Simulation summary

Formula & Symmetry & Case & Method & Magnetic moment [Bohr magnetons per atom] \\
\hline
As$_4$BaCaMn$_4$ & #6 & +2% isotropic strain within the (001) plane & BEEF-vdW & 0.03 \\